First-principles data

ZnAl2Se4 (Fd-3m) by DFT-r2SCAN => K/μ 1.93, longitudinal acoustic velocity 5.13 km s⁻¹, transverse sound velocity 2.84 km s⁻¹, average elastic wave velocity vm 3.16 km s⁻¹, Debye temperature (ΘD) 340 K, κL,min 0.78 W/(m K)
LaYAsSe (R3m) by r2SCAN+rVV10 (remark: metallic, and in good metals electrons carry most of the heat) => K/μ 1.68, longitudinal acoustic velocity 4.83 km s⁻¹, transverse sound velocity 2.78 km s⁻¹, average elastic wave velocity vm 3.09 km s⁻¹, Debye temperature (ΘD) 309 K, κL,min 0.65 W/(m K)
La-Ni-Au compound La12Ni6Au (Im-3) by DFT-r2SCAN (remark: metallic, and in good metals electrons carry most of the heat) => K/μ 3.42, longitudinal acoustic velocity 2.86 km s⁻¹, transverse sound velocity 1.31 km s⁻¹, average elastic wave velocity vm 1.48 km s⁻¹, Debye temperature (ΘD) 146 K, κL,min 0.34 W/(m K)
Ba2BiMnS5 (Cmc21) by r2SCAN+rVV10 => K/μ 2.17, longitudinal acoustic velocity 3.86 km s⁻¹, transverse sound velocity 2.07 km s⁻¹, average elastic wave velocity vm 2.31 km s⁻¹, Debye temperature (ΘD) 231 K, κL,min 0.50 W/(m K)
Ce6Mg23Ge (cerium magnesium germanide) (Fm-3m) by DFT-r2SCAN (remark: metallic, and in good metals electrons carry most of the heat) => K/μ 1.75, longitudinal acoustic velocity 4.67 km s⁻¹, transverse sound velocity 2.66 km s⁻¹, average elastic wave velocity vm 2.95 km s⁻¹, Debye temperature (ΘD) 297 K, κL,min 0.64 W/(m K)
Li2U3O7(PO4)2 (I41/amd) by DFT-r2SCAN => K/μ 2.97, longitudinal acoustic velocity 4.51 km s⁻¹, transverse sound velocity 2.17 km s⁻¹, average elastic wave velocity vm 2.44 km s⁻¹, Debye temperature (ΘD) 297 K, κL,min 0.82 W/(m K)
VCrGeC (P-3m1) by DFT-r2SCAN (remark: metallic, and in good metals electrons carry most of the heat) => K/μ 1.69, longitudinal acoustic velocity 6.85 km s⁻¹, transverse sound velocity 3.94 km s⁻¹, average elastic wave velocity vm 4.38 km s⁻¹, Debye temperature (ΘD) 571 K, κL,min 1.6 W/(m K)
Mg-Ni-Pt compound Mg2NiPt (I4/mmm) by DFT-r2SCAN (remark: metallic, and in good metals electrons carry most of the heat) => K/μ 2.20, longitudinal acoustic velocity 4.69 km s⁻¹, transverse sound velocity 2.50 km s⁻¹, average elastic wave velocity vm 2.79 km s⁻¹, Debye temperature (ΘD) 340 K, κL,min 0.90 W/(m K)